{"compound": "TiNbMnRu", "space_group": "P4mm", "system": "(110) face, 10.7 Å thick film", "method": "PBEsol", "surface energy [J/m2]": 2.87}
{"compound": "In2S3", "space_group": "R-3c", "system": "(10-10) surface, 3.8 Å film", "method": "PBEsol+D3(BJ)", "remark": "doubtful: it includes the strain energy of another functional's geometry", "surface energy [J/m2]": 0.56}
{"compound": "Na4TlI5", "space_group": "Immm", "system": "(001) face, 11.5 Å thick film", "method": "WC", "remark": "doubtful: it includes the strain energy of another functional's geometry", "surface energy [J/m2]": 0.27}
{"compound": "Ga3AlAs4", "space_group": "P3m1", "system": "(11-20) face, 10.0 Å thick film", "method": "r2SCAN", "surface energy [J/m2]": 0.67}
{"compound": "Ti5In", "space_group": "P-62m", "system": "(10-10) face, 8.7 Å thick film", "method": "PBEsol", "surface energy [J/m2]": 2.27}
{"compound": "Sr3In2As4", "space_group": "C2/m", "system": "(010) face, 8.7 Å thick film", "method": "r2SCAN", "surface energy [J/m2]": 0.73}
{"compound": "Mg2PtSn", "space_group": "P63/mmc", "system": "(0001) face, 8.4 Å thick film", "method": "r2SCAN", "surface energy [J/m2]": 0.94}
{"compound": "Pt4NiCu4", "space_group": "I4/mmm", "system": "(001) face, 7.3 Å thick film", "method": "LDA", "remark": "doubtful: it includes the strain energy of another functional's geometry", "surface energy [J/m2]": 2.59}
{"compound": "KVSe2", "space_group": "P63/mmc", "system": "(11-20) face, 6.9 Å thick film", "method": "r2SCAN", "remark": "doubtful: the cells may differ in a second way, such as a distortion that only some of them made, so their differences needn't come from the stated change", "surface energy [J/m2]": 0.33}
{"compound": "Cs2GeI4", "space_group": "I4/mmm", "system": "(100) face, 14.5 Å thick film", "method": "r²SCAN+SOC", "remark": "doubtful: it includes the strain energy of another functional's geometry", "surface energy [J/m2]": 0.14}
{"compound": "BaAl2S4", "space_group": "I422", "system": "(100) surface, 3.8 Å film", "method": "LDA", "remark": "doubtful: it includes the strain energy of another functional's geometry", "surface energy [J/m2]": 0.36}
{"compound": "Pt2AuAg3", "space_group": "P-3m1", "system": "(0001) face, 7.1 Å thick film", "method": "r2SCAN", "surface energy [J/m2]": 1.05}
{"compound": "Rb4KF5", "space_group": "I4/mmm", "system": "(100) face, 5.9 Å thick film", "method": "r2SCAN", "surface energy [J/m2]": 0.41}
{"compound": "BaAuO2", "space_group": "R-3m", "system": "(11-20) face, 4.2 Å thick film", "method": "SevenNet-l3i5 (machine-learned potential)", "surface energy [J/m2]": 0.37}
{"compound": "La2Pd3Zn6", "space_group": "P-62m", "system": "(10-10) face, 19.8 Å thick film", "method": "HSE06", "remark": "doubtful: it includes the strain energy of another functional's geometry", "surface energy [J/m2]": 1.06}
{"compound": "ZrPd2Sb", "space_group": "P63/mmc", "system": "(10-10) face, 7.7 Å thick film", "method": "r2SCAN", "surface energy [J/m2]": 1.45}
{"compound": "Fr2ScInCl6", "space_group": "Fm-3m", "system": "(110) face, 11.6 Å thick film", "method": "r2SCAN", "surface energy [J/m2]": 0.15}
{"compound": "TiTaMnIr", "space_group": "F-43m", "system": "(110) face, 4.3 Å thick film", "method": "PBEsol", "surface energy [J/m2]": 2.40}
{"compound": "Y2ZnIn", "space_group": "P4/mmm", "system": "(110) face, 10.1 Å thick film", "method": "LDA", "remark": "doubtful: it includes the strain energy of another functional's geometry", "surface energy [J/m2]": 1.24}
{"compound": "RhAg8", "space_group": "I4/mmm", "system": "(001) face, 6.1 Å thick film", "method": "PBEsol", "surface energy [J/m2]": 1.28}
{"compound": "VTa2NbC4", "space_group": "R3m", "system": "(11-20) surface, 4.6 Å film", "method": "PET-MAD-S 1.6 (machine-learned potential)", "surface energy [J/m2]": 3.72}
{"compound": "VRh2Ga", "space_group": "P4/mmm", "system": "(110) face, 7.9 Å thick film", "method": "PET-OMat-S (machine-learned potential)", "surface energy [J/m2]": 1.89}
{"compound": "V4SbSe8", "space_group": "F-43m", "system": "(001) face, 5.1 Å thick film", "method": "PBEsol", "surface energy [J/m2]": 0.30}
{"compound": "InAl2P2As", "space_group": "P63mc", "system": "(10-10) surface, 3.5 Å film", "method": "r2SCAN", "surface energy [J/m2]": 0.56}